HSE06 on r2SCAN geometries predicts that 4H-SiC (P63mc) with In on 2.78% of the C sites (1.3×10²¹ cm⁻³) (periodic array of neutral dopants, site beside 4 Si (hexagonal), at the undoped r2SCAN lattice, site symmetry 3m, no spin-orbit coupling) (remark: not checked against measurements; another form is close in energy, and other methods may prefer it) has a calculated mean energy of the second-lowest majority-spin In p level in the gap (above the valence band edge) of 1.26 eV, a calculated bottom of the second-lowest majority-spin In p level in the gap (above the valence band edge) of 1.18 eV, a calculated top of the second-lowest majority-spin In p level in the gap (above the valence band edge) of 1.28 eV, a filling of the second-lowest majority-spin In p level in the gap of 100 % and a share on In of the second-lowest majority-spin In p level in the gap of 31 %.